Calculated properties

Q: What does r2SCAN with HSE06's shift give for amorphous Sb56As13Te31 (remark: a learned potential made the glass)?
A: The n at 1550 nm is 5.959.

Q: What does r2SCAN with HSE06's shift give for amorphous Ge32As16Se52 (remark: a learned potential made the glass)?
A: The n at 1550 nm is 2.974.

Task: estimate the r2SCAN with HSE06's shift result for a-Sb0.05P0.15Te0.45S0.35 (remark: a learned potential made the glass).
Answer: n at 1550 nm 3.883

Q: What does r2SCAN with HSE06's shift give for a-Ge0.2As0.48Te0.32 (remark: a learned potential made the glass)?
A: The n at 1550 nm is 4.223.

Task: estimate the r2SCAN with HSE06's shift result for a-Ge0.16Sb0.35Se0.49 (remark: a learned potential made the glass).
Answer: n at 1550 nm 3.884

Q: What does r2SCAN with HSE06's shift give for amorphous Ag21Te70Se9 (remark: a learned potential made the glass)?
A: The n at 1550 nm is 5.414.

Q: What does r2SCAN with HSE06's shift give for amorphous Ge27Te73 (remark: a learned potential made the glass)?
A: The n at 1550 nm is 4.299.

Task: estimate the r2SCAN with HSE06's shift result for amorphous Ge40S50Te10 (remark: a learned potential made the glass).
Answer: n at 1550 nm 2.712

Q: What does r2SCAN with HSE06's shift give for a-Sb–Te (60 at.% Sb and 40 at.% Te) (remark: a learned potential made the glass)?
A: The n at 1550 nm is 5.549.

Q: What does r2SCAN with HSE06's shift give for amorphous Ge14Te50Se36 (remark: a learned potential made the glass)?
A: The n at 1550 nm is 3.634.

Task: estimate the r2SCAN with HSE06's shift result for a-Ge0.14Sb0.19Te0.2S0.47 (remark: a learned potential made the glass).
Answer: n at 1550 nm 2.852

Q: What does r2SCAN with HSE06's shift give for a-Ga–Si–S (25 at.% Ga, 25 at.% Si and 50 at.% S) (remark: a learned potential made the glass)?
A: The n at 1550 nm is 2.525.

Q: What does r2SCAN with HSE06's shift give for amorphous Ge16Se50Te34 (remark: a learned potential made the glass)?
A: The n at 1550 nm is 3.224.

Q: What does r2SCAN with HSE06's shift give for amorphous Ga24Ge5Se71 (remark: a learned potential made the glass)?
A: The n at 1550 nm is 2.647.

Q: What does r2SCAN with HSE06's shift give for a-Ge0.16As0.05Sb0.2Se0.59 (remark: a learned potential made the glass)?
A: The n at 1550 nm is 2.920.

Q: What does r2SCAN with HSE06's shift give for a-Ge0.5Se0.05S0.45 (remark: a learned potential made the glass)?
A: The n at 1550 nm is 3.225.

Q: What does r2SCAN with HSE06's shift give for a-As–Te–Se (10 at.% As, 30 at.% Te and 60 at.% Se) (remark: a learned potential made the glass)?
A: The n at 1550 nm is 3.582.

Task: estimate the r2SCAN with HSE06's shift result for a-Ge0.16As0.05Te0.4Se0.39 (remark: a learned potential made the glass).
Answer: n at 1550 nm 3.292

Q: What does r2SCAN with HSE06's shift give for a-As–Sb–S (20 at.% As, 50 at.% Sb and 30 at.% S) (remark: a learned potential made the glass)?
A: The n at 1550 nm is 4.525.

Q: What does r2SCAN with HSE06's shift give for amorphous Si40Ge21Te39 (remark: a learned potential made the glass)?
A: The n at 1550 nm is 3.908.

Task: estimate the r2SCAN with HSE06's shift result for amorphous Ge25Te45Se30 (remark: a learned potential made the glass).
Answer: n at 1550 nm 3.401

Q: What does r2SCAN with HSE06's shift give for amorphous Ge25Se46Te29 (remark: a learned potential made the glass)?
A: The n at 1550 nm is 3.009.

Task: estimate the r2SCAN with HSE06's shift result for amorphous Ge11As6Se74S9 (remark: a learned potential made the glass).
Answer: n at 1550 nm 2.520

Q: What does r2SCAN with HSE06's shift give for amorphous As29Ge11Se35Te25 (remark: a learned potential made the glass)?
A: The n at 1550 nm is 3.242.